With HSE06 hybrid DFT, we obtain for interstitial C in diamond cubic Si (Fd-3m) (in its lowest form at each charge) (remark: a charge isn't stable at this strain) an E_f(ε) − E_f(0) for charge state q = -1 with E_F at the VBM, biaxial strain ε = +2% in the (001) plane, most favorable orientation of -478 meV.